compound & space group & system & method & nearest H–Pd separation [angstrom] & nearest H–Si separation [angstrom] & distance between the H atom and the closest Si site of the perfect lattice [angstrom] & jump length λ of the hydrogen atom [angstrom] \\
\hline
palladium silicide (Pd$_2$Si) & P$\bar{6}$2m, no. 189 & migration of the H interstitial, highest saddle point for diffusion in the (001) plane, H coordinated by 3 Pd and 2 Si & r²SCAN & 1.81 & 2.05 & 1.76 & 2.65 \\